Calculated properties

crystal & system & functional & minimum B-Ir distance from the solute [Å] & Bader partial charge of the B impurity atom [e] & Voronoi volume V$_V$ of solute B [Å^3] \\
\hline
B at the Σ11 (113)[1-10] symmetric tilt grain boundary of fcc Ir & most stable site, solute coverage of 1 atom per 0.86 nm² & DFT-r2SCAN & 2.12 & 0.33 & 9.3 \\